Calculated properties

In3GaSe4 [P3m1]; PBEsol+D3(BJ) (remark: doubtful: it includes the strain energy of another functional's geometry); formation enthalpy: -0.4 eV per atom
YPt2InSb [P4/nmm]; DFT-PBE (remark: doubtful: it includes the strain energy of another functional's geometry); formation enthalpy: -0.6 eV per atom
TiRuNbN3 [P3m1]; BLYP (remark: doubtful: it includes the strain energy of another functional's geometry); formation enthalpy: -0.8 eV per atom
CdMg3Te4 [P-4m2]; r2SCAN+D3(BJ)-ATM; formation enthalpy: -0.9 eV per atom
NaSi [Pm-3m]; vdW-DF-cx; formation enthalpy: 0.4 eV per atom
Cr4AlGeC2 [P-6m2]; DFT (LDA) (remark: doubtful: it includes the strain energy of another functional's geometry); formation enthalpy: -0.2 eV per atom
Heusler Ni2MnSb [Fm-3m]; DFT-r2SCAN (remark: doubtful: it includes the strain energy of another functional's geometry); formation enthalpy: -0.2 eV per atom
MoWSe4 [P-6m2]; PBE+D3(BJ); formation enthalpy: -0.6 eV per atom
HfWSi4 [F222]; DFT-PBE; formation enthalpy: -0.4 eV per atom
NaMgAs [P4/nmm]; PET-OMat-S (machine-learned potential); formation enthalpy: -0.6 eV per atom
Sc4GaN5 [Immm]; DFT-r2SCAN; formation enthalpy: -1.8 eV per atom
Bi2InSb3Te9, two-dimensional crystal; PET-MAD-S 1.6 (machine-learned potential); formation enthalpy: -0.2 eV per atom
TaMoSSe3 [P3m1]; PBE+D3(BJ); formation enthalpy: -0.8 eV per atom
Sr2AlNbO6 [P4/mmm]; DFT-r2SCAN; formation enthalpy: -3.2 eV per atom
Cd2SSe [P4/mmm]; PET-OMAD-S (machine-learned potential); formation enthalpy: -0.5 eV per atom
Li2MgSnGe2 [R3m]; DFT-r2SCAN (remark: doubtful: it includes the strain energy of another functional's geometry); formation enthalpy: -0.3 eV per atom